Simulation summary

Calculations on an O atom (bonded to 3 In and 1 Zn; 3.13 Å from the defect) at an O vacancy (charge +2; the missing O was bonded to 1 In, 1 Ga and 2 Zn; nearest metals Ga at 1.9 Å, In at 2.1 Å, Zn at 2.5 Å, Zn at 2.5 Å and In at 3.7 Å) in a-InGaZnO4 (cooling rate 3 K/ps) with r2SCAN (remark: such values missed their lab check; a learned potential made the glass) yield a C_Q(¹⁷O) of 1.55 MHz and an electric field gradient asymmetry parameter of 0.89.